Simulation summary

low quartz (silicon dioxide), tin-vacancy pair (Sn(Si)–V(Si)), charge 0, atom: O with 2 O at 1.44 to 1.48 Å, part of the defect by DFT (r2SCAN) → ground-state Bader charge of O -0.10 e, defect-induced change in the Bader charge on oxygen 1.52 e
Si(110) with H termination away from the reaction site, reaction Si3H8(g) → SiH(SiH3)2* + H* (dissociative adsorption) at two top atoms that surface each other across a trough (bare Si and bare Si), 1.25 nm² cell by r2SCAN+rVV10 → product-state bond length of the newly formed Si–Si bond 2.36 Å, formed H-Si bond length in the final state (FS) 1.49 Å
4H-silicon carbide (P6₃mc, no. 186), arsenic-oxygen pair (As(Si)–Oᵢ), 4H polytype, charge 0, spin 1/2, on the quasi-cubic site of Si, about C1 symmetry, nucleus: Si with 1 O at 1.63 Å and 3 C at 1.85 to 1.87 Å, with the most spin by DD-PBE0 on HSE06 geometries (remark: this charge is never the stable one; probably depends on the cell's size) → spin density integrated over the atom's Voronoi cell 0.179 electrons
amorphous In-Zn oxide (In:Zn = 1:3), Zn atom (bonded to 3 O; to 4 O without the defect; 1.78 Å from the defect) at an O vacancy (charge 0; the missing O was bonded to 1 In and 3 Zn; nearest metals Zn at 1.8 Å, Zn at 1.8 Å, Zn at 1.8 Å, In at 2.2 Å and Zn at 3.1 Å) by DFT (r2SCAN) (remark: not checked against measurements; a learned potential made the glass; includes a lasting rearrangement of the glass; with the core hole its sign may differ) → Zn 1s binding energy shift in the initial-state approximation, relative to the Zn mean in the pristine film 0.58 eV, initial-state ΔBE(Zn 1s) vs. the same atom without the defect 0.72 eV
free-standing 2H-MoS₂ monolayer with an adsorbed Fe atom by r2SCAN+rVV10 (remark: such values missed their lab check) → ε(2+/+) − Ev -0.79 eV, Ec − ε(2+/+) 2.55 eV, vacuum-referenced (+2/+1) charge transition level -6.95 eV, ε(+/0) − Ev 0.94 eV, Ec − ε(+/0) 0.83 eV, vacuum-referenced (+1/0) charge transition level -5.22 eV
wurtzite gallium(III) nitride (P6₃mc, no. 186), fluorine-vacancy pair (F(N)–V(Ga)), net spin 1 μB at charge +2 and 2 μB at charge +1 by HISS (remark: the spin is unsure; may be a broken-symmetry spin state; such barriers missed their lab check, and real ones can be far lower) → height of the crossing point above the initial-state minimum in the configuration coordinate diagram, hole capture at q = +1 0.02 eV, Marcus hole-capture barrier, q = +1 0.02 eV
RhZn intermetallic (Pm3̄m, no. 221), r2SCAN structure by PBEsol + Boltzmann transport with a constant mean free path (remark: the same calculation in r2SCAN missed its lab check) → apparent carrier concentration from the magnitude of the mean Hall coefficient at 295 K 3.76 ×10²² cm⁻³, Hall mobility μH at 295 K per nanometer of mean free path 2.28 cm² V⁻¹ s⁻¹
MoO₂Br₂* dissociation to MoOBr₂* + O* on O/Mo(110) with an initial coverage of 8.0 O atoms/nm², 1.12 nm² cell by optB88-vdW//rev-vdW-DF2 (remark: the same calculation in rev-vdW-DF2 missed its lab check on clean surfaces' barriers; the layer rearranges into a higher form than its reference, and a lower one may exist; it may split as it lands; the barrier may be far too high, as the path may not begin at the reactant's lowest pose; the saddle has no imaginary mode on a rigid slab) → forward activation barrier from the adsorbed reactant 0.48 eV
amorphous In-Ga-Zn oxide (In:Ga:Zn = 3:2:1), O atom (of a hydroxyl; neighbours Ga at 1.90 Å (which has 4 O), In at 2.21 Å (6 O); H at 0.976 Å; 0.98 Å from the defect) at interstitial H (charge +1; as a hydroxyl; nearest metals Ga at 2.4 Å, Ga at 2.7 Å, In at 2.8 Å, Ga at 3.1 Å and Ga at 3.4 Å) by DFT (r2SCAN) (remark: such values missed their lab check; a learned potential made the glass) → C_Q(¹⁷O) 7.07 MHz, quadrupolar asymmetry 0.72
gas-phase reaction Al(CH3CH(CH2)CH3)2(Me-amd) → Al(CH3NC(CH2)NCH3)(CH3CH(CH2)CH3) + CH3CH(CH3)CH3, Me-amd: N,N'-dimethylacetamidinate by optB88-vdW//PBE0-D3(BJ) (remark: not checked against measurements) → molar enthalpy of reaction at 298 K 128.8 kJ mol⁻¹
pristine GaAs (110) facet, Br atom (bonded to Ga of the surface) of reacted HBr (split into Br (on Ga) and H (on As)), coverage 0.74 per nm² by r2SCAN ΔSCF on r2SCAN+rVV10 geometries (remark: its lab check passed, but had no case like this; other products may be lower) → Br 3d5/2 XPS binding energy referred to the vacuum level of the surface before adsorption and calibrated to a single measured peak 73.02 eV
anatase TiO2 with 2 Sb for Ti and 2 N for O in 8 formula units, lowest arrangement found, stress-free, space group Pmm2, the ideal anatase cell's axes a ≤ b, single domain at 0 K and fixed strain by r2SCAN+rVV10 with PBEsol's Born charges and ε∞ (remark: this method missed its lab check; a very soft mode makes the permittivity uncertain along one axis; functionals disagree over twofold along one direction; functionals disagree on whether it's polar; the cell is polar, so this may be a frozen ferroelectric's response) → smallest principal value of the zero-frequency dielectric tensor 20.2, second-largest principal static dielectric constant 49.0, ε_static (largest eigenvalue) 151